Computed values

| crystal | symmetry | case | method | remark | result |
|---|---|---|---|---|---|
| 4H-carborundum | - | gallium–vacancy complex (Ga_Si–V_C) | HSE06 hybrid DFT | - | transition level above valence band (+1/0) 2.07 eV; transition level below conduction band (+1/0) 1.07 eV; transition level above valence band (0/-1) 2.46 eV; transition level below conduction band (0/-1) 0.68 eV |
| SrZnPF | P4/nmm, #129 | phosphorus-on-fluorine antisite (P_F) | HSE06 hybrid DFT | - | transition level above valence band (+2/0) 0.52 eV; transition level below conduction band (+2/0) 1.19 eV |
| In2GeS4 | Pnma, #62 | gallium dopant on a germanium site (Ga_Ge) | HSE06 hybrid DFT | - | transition level above valence band (+1/0) 0.79 eV; transition level below conduction band (+1/0) 0.50 eV; transition level above valence band (0/-1) 0.83 eV; transition level below conduction band (0/-1) 0.47 eV |
| GeSi3 | P-4m2, #115 | phosphorus dopant on a germanium site (P_Ge) | r²SCAN with HSE06 band edges | further charges may be stable | transition level above valence band (+1/0) 0.90 eV; transition level below conduction band (+1/0) 0.03 eV |
| Ho2Si4CN6 | P21/c, #14 | holmium vacancy (V_Ho), site 4e at 0.17 0.07 0.91 | HSE06 hybrid DFT | 4f levels left out | transition level above valence band (+2/+1) 0.54 eV; transition level below conduction band (+2/+1) 3.88 eV; transition level above valence band (+1/-2) 0.71 eV; transition level below conduction band (+1/-2) 3.71 eV; transition level above valence band (-2/-3) 1.57 eV; transition level below conduction band (-2/-3) 2.86 eV |
| Ca5P8 | C2/m, #12 | phosphorus vacancy (V_P), site 4i at 0.45 0 0.34 | r²SCAN with HSE06 band edges | - | transition level above valence band (+1/0) 1.85 eV; transition level below conduction band (+1/0) 0.03 eV |
| Mg2CdZnO4 | I-42m | F on O's site | r²SCAN with HSE06 band edges | - | transition level above valence band (+1/0) 2.92 eV; transition level below conduction band (+1/0) 0.07 eV |
| Sr2YAg5S6 | C2/m, #12 | sulfur vacancy (V_S), site 4i at 0.16 0 0.11 | r²SCAN with HSE06 band edges | - | transition level above valence band (+2/0) 0.53 eV; transition level below conduction band (+2/0) 1.76 eV; transition level above valence band (0/-1) 2.28 eV; transition level below conduction band (0/-1) 0.01 eV |
| Al2AsP | P-4m2, #115 | phosphorus vacancy (V_P) | HSE06 hybrid DFT | further charges may be stable | transition level above valence band (+3/+1) 0.42 eV; transition level below conduction band (+3/+1) 1.50 eV; transition level above valence band (+1/-1) 1.54 eV; transition level below conduction band (+1/-1) 0.38 eV |
| HgZnS2 | Pmn21 | interstitial H | HSE06 hybrid DFT | - | transition level above valence band (+1/0) 1.48 eV; transition level below conduction band (+1/0) 0.01 eV |
| InSb2S4Cl | C2/m, #12 | chlorine-on-sulfur antisite (Cl_S), site 4i at 0.29 0 0.65 | HSE06 hybrid DFT | - | transition level above valence band (+1/0) 2.20 eV; transition level below conduction band (+1/0) 0.00 eV |
| HgCdO2 | C2/m | interstitial Cd | r²SCAN with HSE06 band edges | further charges may be stable; The perfect crystal gains by a distortion that a defect or a carrier set off in the larger supercell, so it is probably unstable at 0 K, and these numbers are for the undistorted form | transition level above valence band (+2/+1) 0.98 eV; transition level below conduction band (+2/+1) 0.96 eV |
| CsNaTiO3 | Cmcm | interstitial H | HSE06 hybrid DFT | - | transition level above valence band (+1/-1) 4.19 eV; transition level below conduction band (+1/-1) 0.97 eV |
| zircon-type hafnium(IV) silicate | - | titanium dopant on a silicon site (Ti_Si) | r²SCAN with HSE06 band edges | further charges may be stable | transition level above valence band (0/-1) 5.71 eV; transition level below conduction band (0/-1) 1.53 eV; transition level above valence band (-1/-2) 6.82 eV; transition level below conduction band (-1/-2) 0.42 eV |
| YWN3 | P21/m | Mn on W's site | r²SCAN with HSE06 band edges | further charges may be stable | transition level above valence band (+1/0) 0.48 eV; transition level below conduction band (+1/0) 1.91 eV; transition level above valence band (0/-1) 1.10 eV; transition level below conduction band (0/-1) 1.28 eV; transition level above valence band (-1/-2) 1.63 eV; transition level below conduction band (-1/-2) 0.76 eV |
| h-boron nitride | P63/mmc, #194 | calcium dopant on a boron site (Ca_B) | DD-RSH-CAM | - | transition level above valence band (+1/0) 2.00 eV; transition level below conduction band (+1/0) 4.73 eV; transition level above valence band (0/-1) 3.01 eV; transition level below conduction band (0/-1) 3.73 eV |